Calculated properties

crystal & system & method & remark & result \\
\hline
an O vacancy near the interface of amorphous La2O3 on amorphous HfO2 & 3.2 Å into the amorphous HfO2 from interface 2, at a site bonded to 3 Hf & r2SCAN meta-GGA & one site in one model; the glass itself may hold the carrier; not converged with the cell's size; a lower structure may be missing; the same calculation in HSE06 missed its lab check & (+2/0) charge transition level above the VBM of amorphous La$_{2}$O$_{3}$ 2.74 eV \\
near-interface oxygen vacancy in a-La$_{2}$O$_{3}$/a-SiO$_{2}$ & layer: amorphous SiO$_{2}$, distance from interface 2: 0.1 Å, bonded atoms: 2 La + 1 Si & HISS & one site in one model; a metastable level in HSE06; a nearby site is lower; a lower state of another sort isn't counted; includes a wider rearrangement of the stack; not converged with the cell's size; the same calculation in HSE06 missed its lab check & (+2/+1) charge transition level above the VBM of amorphous La$_{2}$O$_{3}$ 4.23 eV \\